Computed values

With TASK, we obtain for the point defect Mn_{In} in tetragonal CuInTe2 (I-42d) (with 25% manganese) (remark: doubtful: the moment doesn't fit the electron count, so bands are partly filled on this k-mesh) a M_tot per cell of 4.207 μB and a largest on-site spin moment of 4.461 μB.